Simulation summary

crystal & functional & remark & result \\
\hline
single Ag atom adsorbed on Rh(111) at a biaxial strain of −1.5% & transition-state theory on PBEsol & not checked against measurements & rate constant k_hop(25 °C) per path, easiest direction 4.7e+10 s⁻¹ \\
Os adatom on Ag(111) & transition-state theory on r2SCAN+rVV10 & this method missed its lab check on barriers; only a scale, as the barrier is under 3 kT & rate constant k_hop(25 °C) per path, easiest direction 1.6e+11 s⁻¹; rate constant k_hop(100 °C) per path, easiest direction 2.5e+11 s⁻¹; rate constant k_hop(250 °C) per path, easiest direction 4.1e+11 s⁻¹; rate constant k_hop(400 °C) per path, easiest direction 5.4e+11 s⁻¹ \\
single Cu adatom on the Al(111) surface alloy with 25 at.% Co in the outermost layer & transition-state theory on PBEsol & not checked against measurements; the adatom is partly embedded, or the surface buckles under it; the clean slab's structure differs between functionals; the added element's arrangement is assumed; the prefactor is assumed, and may be tenfold off & rate constant k_hop(25 °C) per path, easiest direction 6.2e-15 s⁻¹; rate constant k_hop(100 °C) per path, easiest direction 1.5e-09 s⁻¹; rate constant k_hop(250 °C) per path, easiest direction 0.0021 s⁻¹; rate constant k_hop(400 °C) per path, easiest direction 5.3 s⁻¹ \\